DFT results

r2SCAN+rVV10 gives AcAsS (P21/m) a volumetric mass density of 7.11 g/cc, an energy relative to the most stable decomposition products of 17 meV per atom, an E_coh per atom of 5.23 eV atom⁻¹ and an electronic density of states at the Fermi level N(EF) of 0.01 per eV per atom.
r²SCAN gives Re2O5F (P4/mmm) a volumetric mass density of 7.22 g/cc, an energy relative to the most stable decomposition products of -23 meV per atom, an E_coh per atom of 5.63 eV atom⁻¹ and an electronic density of states at the Fermi level N(EF) of 0.22 per eV per atom.
r²SCAN gives monoclinic calcium gallate (#14) a volumetric mass density of 4.43 g/cc, an energy relative to the most stable decomposition products of 7 meV per atom and an E_coh per atom of 5.15 eV atom⁻¹.
r²SCAN predicts that trigonal Ga₃Sr₃Ge₂SbO₁₄ (#150) has a volumetric mass density of 5.13 g/cc, an energy relative to the most stable decomposition products of -43 meV per atom and an E_coh per atom of 5.16 eV atom⁻¹.
r²SCAN predicts that tetragonal Au₂Co₃Ta₄ (#139) has a volumetric mass density of 15.41 g/cc, an energy relative to the most stable decomposition products of 33 meV per atom, an E_coh per atom of 6.01 eV atom⁻¹ and an electronic density of states at the Fermi level N(EF) of 0.42 per eV per atom.
r²SCAN gives half-Heusler ZrIrAs (F-43m) a volumetric mass density of 10.37 g/cc and an E_coh per atom of 6.29 eV atom⁻¹.
r²SCAN predicts that orthorhombic sodium bismuth sulfide (#43) has a volumetric mass density of 5.10 g/cc, an energy relative to the most stable decomposition products of 17 meV per atom and an E_coh per atom of 3.18 eV atom⁻¹.
r²SCAN gives hexagonal Os₃CaNa₄O₁₂ (#174) a volumetric mass density of 6.08 g/cc, an energy relative to the most stable decomposition products of 27 meV per atom and an E_coh per atom of 4.86 eV atom⁻¹.
r²SCAN predicts that Ca12H4Si3O16 (P-4) has a volumetric mass density of 3.00 g/cc and an E_coh per atom of 5.47 eV atom⁻¹.
r2SCAN+rVV10 gives rhombohedral Ga₄Ni₅Co₂Sb₄ (#166) a volumetric mass density of 8.71 g/cc, an E_coh per atom of 4.11 eV atom⁻¹ and an electronic density of states at the Fermi level N(EF) of 0.404 per eV per atom.
r²SCAN gives LaCu9Cd2 (P63/mmc) a volumetric mass density of 8.76 g/cc, an energy relative to the most stable decomposition products of 11 meV per atom, an E_coh per atom of 3.53 eV atom⁻¹ and an electronic density of states at the Fermi level N(EF) of 0.38 per eV per atom.
r2SCAN+rVV10 predicts that orthorhombic SnLiNaTe₂ (#62) has a volumetric mass density of 4.71 g/cc and an E_coh per atom of 2.98 eV atom⁻¹.